DFT results

With DFT (r2SCAN), we obtain for Cd3Zn3S4Se2 (P3m1) an atomic volume of 23.5 Å^3/atom.
Calculations on ordered TiSi0.5Ge0.5 (Pm) with DFT (PBEsol) yield a density of states N(E) averaged over approximately E_F ± 0.4 eV of 0.477 states/eV per atom, a maximum zone-centre vibrational frequency of the computational cell of 417.0 cm^-1 and a TiSi–TiGe mixing energy (Cmcm endmembers as reference) of 10.86 meV/atom.
Calculations on VSnS2Se2 (P-3m1) (at the lattice parameters of NbSnS2Se2) with DFT-LDA yield a density of states N(E) averaged over approximately E_F ± 0.2 eV of 0.350 states/eV per atom, a DOS spin polarization near E_F of 37.30 % and a max. atomic spin moment m_s of 0.928 Bohr magnetons.
With PBEsol on HSE06 bands with spin–orbit coupling, we obtain for SrSbH (R3m) a directionally averaged electron mobility at 300 K of 77.34 cm2/V·s, an electron mobility perpendicular to the c axis at 300 K of 71.08 cm2/V·s, an electron mobility (∥ c, 300 K) of 89.87 cm2/V·s, a μ_h (300 K, directional average) of 217.1 cm2/V·s, a basal-plane μ_p at 300 K of 249.2 cm2/V·s and a 300 K hole mobility along the crystallographic c axis of 153.0 cm2/V·s.
With SOGGA11, we obtain for Nb5Hf (C2/m) (uniaxially strained by -0.5% along [100]) a density of states N(E) averaged over approximately E_F ± 0.2 eV of 1.489 states/eV per atom.
Calculations on Ag2NaAsSe4 (I-4) with hybrid DFT (HSE06) yield an effective mass of electrons of 0.19 m_0.
Calculations on TiSi5C6 (R3) with PET-OMAD-S (machine-learned potential) yield an atomic volume of 10.8 Å^3/atom.
Calculations on CaMnSe2O8 (C2/m) with SCAN+rVV10 yield a max. atomic spin moment m_s of 4.517 Bohr magnetons.
With DFT (PBEsol), we obtain for SnPbSi2O8 (Cmmm) (remark: without LO-TO splitting) a highest phonon wavenumber at q = 0 (without LO–TO splitting) of 793 cm^-1.
With PET-OMat-S (machine-learned potential), we obtain for Cu3PtNi2 (P3m1) a lowest optical phonon frequency at Γ (imaginary shown as negative) of 47.00 cm^-1.
With DFT (PBEsol), we obtain for YCu4Al (F-43m) a Poisson's ratio (Hill) of 0.318, a longitudinal sound speed in the polycrystalline material of 5.208 km s⁻¹, an isotropic aggregate V_S of 2.693 km s⁻¹ and a Θ_D (elastic) of 368.7 K.
Calculations on CsNaTe (P4/nmm) with hybrid DFT (HSE06) yield a calculated E_gap of 2.81 eV.
Calculations on Nb4B2SnTe (P-6m2) (+2.4% uniaxial strain along [11-20]) with DFT (PBEsol) yield a lowest optical phonon frequency at Γ (imaginary shown as negative) of 89.39 cm^-1.
With r²SCAN+SOC, we obtain for AuSiAs (R3m) an effective mass of electrons of 0.17 m_0.
Calculations on MnSn (P6/mmm) with DFT-LDA yield a calculated E_gap of 0.00 eV.
Calculations on LiInS2 (P-4m2) with PBEsol+D3(BJ) yield an effective mass of electrons of 0.22 m_0.
Calculations on ScNi2Al (P63/mmc) with PBEsol+DMFT yield a largest lasting magnetic moment of any d shell in the paramagnetic regime of 0.038 Bohr magnetons, a largest equal-time local magnetic moment of any d shell of 0.977 Bohr magnetons and a mass enhancement factor of 1.116.
With DFT (r2SCAN), we obtain for GaAlB2As4 (Amm2) a lowest optical phonon frequency at Γ (imaginary shown as negative) of 82.91 cm^-1, an isotropic average of the lattice thermal conductivity tensor at 300 K of 53.24 W/(m K) and an isotopically pure lattice thermal conductivity κ_pure at 300 K, averaged over x, y and z of 55.22 W/(m K).
Calculations on Cs2BiF6 (P-3m1) with mBEEF yield an atomic volume of 21.3 Å^3/atom.
Calculations on K3Bi (P6_3/mmc) (at the lattice parameters of K3Sb) with GW (G0W0 from PBE) yield a calculated E_gap of 0.48 eV.
With PBEsol+D3(BJ), we obtain for RbMg4P2As (P4/mmm) (uniaxially strained by +2.4% along [100]) a lowest optical phonon frequency at Γ (imaginary shown as negative) of 48.76 cm^-1.
Calculations on Sr6As3ICl2 (C2/m) with r²SCAN+SOC (remark: doubtful) yield an effective mass of electrons of 0.45 m_0.
Calculations on ordered ZnSe0.5Te0.5 (R-3m) with DFT (PBEsol) yield an atomic volume of 20.4 Å^3/atom.
With DFT (PBEsol), we obtain for AgCuAl2Se4 (I-42m) (remark: doubtful) an orientationally averaged electronic relative permittivity ε_r,∞ of 8.212 and a long-wavelength refractive index n_∞ averaged over polarisation directions of 2.866.
With DFT (r2SCAN), we obtain for NaSr2AcTe2Se2 (P2/m) (uniaxially strained by +2% along [010]) a lowest optical phonon frequency at Γ (imaginary shown as negative) of 44.36 cm^-1, an orientationally averaged electronic relative permittivity ε_r,∞ of 5.250 and a long-wavelength refractive index n_∞ averaged over polarisation directions of 2.291.
Calculations on Au2InGaO4 (Pnnm) with DFT (r2SCAN) yield a ρ of 10.01 g/cm^3, a mean nearest-neighbour distance of 2.036 Å, a length of lattice vector a of 5.490 Å, a cell length b of 12.32 Å, a lattice parameter c of 3.151 Å and a mean bond length between the Au site and its 2 nearest neighbours of 2.068 Å.
Calculations on Rb2CdF2I2 (I4/mmm) with HSE06+BSE yield a lowest direct exciton binding energy of 0.692 eV, an energy of the first bright exciton of 3.027 eV and a n_BSE(589 nm) of 1.982.
With DFT (PBEsol), we obtain for Ti2VC3 (P4/mmm) an atomic volume of 9.5 Å^3/atom.
Calculations on LiCuIn2Te4 (I-42m) with PET-OMat-S (machine-learned potential) (remark: without LO-TO splitting) yield a highest phonon wavenumber at q = 0 (without LO–TO splitting) of 323 cm^-1.
With r²SCAN+rVV10, we obtain for CaB2GeO6 (R-3) an effective mass of electrons of 1.28 m_0.
With DD-r²SCANH, we obtain for Bi3SbSe2Te4 (R3m) a calculated minimum direct band gap of 0.855 eV.
Calculations on ZnCN2 (I-42d) with DFT (r2SCAN) yield a lowest optical phonon frequency at Γ (imaginary shown as negative) of 57.33 cm^-1, an orientationally averaged electronic relative permittivity ε_r,∞ of 3.467, a long-wavelength refractive index n_∞ averaged over polarisation directions of 1.862 and a Δn (n_e − n_o) of 0.445.